Simulation summary

According to DFT-PBEsol, CdMnTe2 [No. 47] (remark: doubtful) has a density of states within about 0.4 eV of the Fermi energy of 0.235 states/eV per atom.